Simulation summary

Calculations on Ba3Ti2S6 (I4/mmm) (-1% biaxial strain in the (001) plane) with HSE06 (remark: doubtful) yield an average volume per atom of 25.0 Å³/atom.
With HSE06, we obtain for ordered Cd0.5Hg0.25Zn0.25Te (P3m1) (+6.75% shear strain between [0001] and [11-20]) (remark: without LO-TO splitting) a highest-frequency Γ mode without LO–TO splitting of 176 cm^-1.
With LDA, we obtain for Si3GeSn2 (P3m1) an arithmetic mean of the Voigt and Reuss shear moduli of 46.62 GPa, a polycrystalline Young's modulus (Hill) of 114.5 GPa, an elastic stiffness c11 of 137.2 GPa, an elastic stiffness c12 of 38.73 GPa and an elastic stiffness c13 of 32.51 GPa.
Calculations on vacancy-ordered double perovskite Cs2ZrBr6 with LDA (remark: doubtful) yield an average electron effective mass of 1.68 m_0.
With HSE06, we obtain for Sc4AuCu3 (P4/mmm) (on the lattice of Sc4AuZn3) a calculated bandgap energy of 0.00 eV.
With SCAN+rVV10, we obtain for In5AlAs2Sb4 (P3m1) (+2% biaxial strain in the (0001) plane) a strain energy of 7.673 meV atom⁻¹ and a direction-averaged in-plane stress σ_ip (positive for tension) of 2.100 GPa.
Calculations on Lu2MnCo2 (Immm) with HISS yield a density of electronic states g(E) within roughly 0.2 eV on either side of the Fermi level of 0.432 states/eV per atom, a spin polarization around the Fermi energy of 2.20 % and a maximum local spin moment of 4.333 μB.
Calculations on B8 AlAs (+1.2% biaxial strain in the (0001) plane) with r2SCAN-L yield a density of electronic states g(E) within roughly 0.2 eV on either side of the Fermi level of 0.156 states/eV per atom, a Fermi-surface average of v_F of 7.164 10⁵ m/s, a strain energy of 2.215 meV atom⁻¹ and a direction-averaged in-plane stress σ_ip (positive for tension) of 2.179 GPa.
With HSE06, we obtain for ordered Mg0.5Zn0.5SiAs2 (Pc) a formation energy from the elements of -0.33 eV/atom.
With r2SCAN+D3(BJ), we obtain for GeBiTe2Se (C2) (+1% biaxial strain in the (001) plane, other dimensions held) an average nearest-neighbor distance ⟨d_NN⟩ of 2.592 Å, a minimum first-shell distance around Ge of 2.385 Å and a maximum first-shell bond length around germanium of 2.598 Å.
With PBEsol, we obtain for Ca4Bi6O13 (Amm2) (at 15 GPa) (remark: without LO-TO splitting) a highest-frequency Γ mode without LO–TO splitting of 720 cm^-1.
With r²SCAN, we obtain for NbSbS (Immm) (remark: without LO-TO splitting) a highest-frequency Γ mode without LO–TO splitting of 302 cm^-1.
With PBEsol, we obtain for YSc2GaN4 (Cmmm) (-1.6% biaxial strain in the (001) plane) a strain energy of 7.779 meV atom⁻¹ and a direction-averaged in-plane stress σ_ip (positive for tension) of -6.610 GPa.
With rVV10, we obtain for SbSeCl (P21/m) (on the lattice of AsSeCl) a lowest zone-centre optic mode frequency (negative when imaginary) of 51.02 cm^-1.
With PBEsol+DMFT, we obtain for YZrNi4Al2 (P-6m2) a largest screened d-shell local moment in the paramagnetic phase of 0.046 μB, a maximum equal-time d-shell moment of 1.005 μB and an effective mass enhancement of 1.118.
Calculations on CGe2Si2 (R3m) with LDA yield a density of electronic states g(E) within roughly 0.2 eV on either side of the Fermi level of 0.140 states/eV per atom.
With PBEsol, we obtain for Pt3Au2Cu (P-3m1) (-0.5% uniaxial strain along [1-100]) an average volume per atom of 15.1 Å³/atom.
With r²SCAN, we obtain for AlB2N2P (I-4m2) a formation energy from the elements of -0.73 eV/atom.
With SevenNet-l3i5 (machine-learned potential), we obtain for CdCu2SiS4 (Pmn21) (on the lattice of MnCu2SiS4) (remark: without LO-TO splitting) a highest-frequency Γ mode without LO–TO splitting of 512 cm^-1.
Calculations on AlNbPt2 (P4/mmm) with r2SCAN-L yield a formation energy from the elements of -0.79 eV/atom.
With MACE-MPA-0+D3(BJ) (machine-learned potential), we obtain for BaSrScTaO6 (Cm) a formation energy from the elements of -3.43 eV/atom.
With r²SCAN, we obtain for Ti4MoWAl6 (C2/m) an average volume per atom of 15.6 Å³/atom.
With BEEF-vdW, we obtain for MgAs4 (P21/c) a Debye temperature from elastic constants of 278.1 K.
Calculations on ordered PbSe0.8Te0.2 (C2/m) (+1.5% uniaxial strain along [001]) with BLYP yield a strain energy of 0.979 meV atom⁻¹ and a σ (uniaxial, tension positive) of 0.648 GPa.
With HISS+SOC, we obtain for ZrCu2Ga (Fm-3m) (-1.5% uniaxial strain along [111]) a density of electronic states g(E) within roughly 0.2 eV on either side of the Fermi level of 0.224 states/eV per atom, a Fermi-surface average of v_F of 9.812 10⁵ m/s, a strain energy of 1.965 meV atom⁻¹ and a σ (uniaxial, tension positive) of -2.988 GPa.
Calculations on Na2ThBrCl5 (Cm) with r2SCAN+D3(BJ)-ATM yield a formation energy from the elements of -2.31 eV/atom.
Calculations on LaBiO3 (R-3) (at 2 GPa) with PET-MAD-S 1.6 (machine-learned potential) yield an average volume per atom of 16.4 Å³/atom.
With r2SCAN+D3(BJ), we obtain for FrKF2 (R-3m) an average volume per atom of 23.3 Å³/atom.
With PBEsol, we obtain for W2Nb2CN3 (Amm2) (on the lattice of Ta2Nb2CN3) an intrinsic resistivity at 300 K of 17.9 uOhm cm.
Calculations on LiRuF6 (P312) with r2SCAN+D3(BJ) yield a maximum local spin moment of 1.830 μB.
With r2SCAN+SOC, we obtain for Na2TlPS4 (I-42m) a formation energy from the elements of -0.86 eV/atom.
With HSEsol+SOC, we obtain for Ti2WNi (Fm-3m) (+0.5% uniaxial strain along [001]) an average volume per atom of 14.1 Å³/atom.